With PBEsol on HSE06 geometries, we obtain for Zn-site Cu (CuZn) in B4 ZnO (charge +1, spin 1, about C1 symmetry, nucleus: Zn with 4 O at 1.95 to 2.04 Å, 3.21 Å from the atom with the most spin, mean of 3 alike) (remark: the isotropic part lacks core polarization) an isotropic part of the zinc-67 hyperfine coupling of -2.72 MHz and a Zn-67 anisotropic HFCC A_dip (A∥ = A_iso + 2A_dip) of -0.51 MHz.